Simulation summary

Calculations on Hf6Zn4InPb intermetallic [I4/mmm] (+3% biaxial strain in the (001) plane) with DFT-r2SCAN yield an a of 4.491 Å, a lattice constant c of 23.35 Å, a mass density of 11.67 g cm⁻³, a mean nearest-neighbour distance of 2.900 Å, a shortest Pb–neighbor distance in the first coordination shell of 3.176 Å and a largest Pb–ligand distance in the first coordination shell of 3.220 Å. Calculations on Zn4Cd2S2TeSe3 [Cm] (+2% uniaxial strain along [001], other dimensions held) with DFT-PBEsol yield a calculated Eg (direct) of 0.639 eV. Calculations on La2SrBaN2O2 [R3m] (R3m order with 30% unlike pairs) with optB88-vdW (remark: doubtful: it includes the strain energy of another functional's geometry) yield a formation energy from the elements of -2.33 eV atom⁻¹. Calculations on CoIrAgCu intermetallic [Pmm2] with rMS-RPBEl (remark: doubtful: it includes the strain energy of another functional's geometry) yield a formation energy from the elements of 0.29 eV atom⁻¹.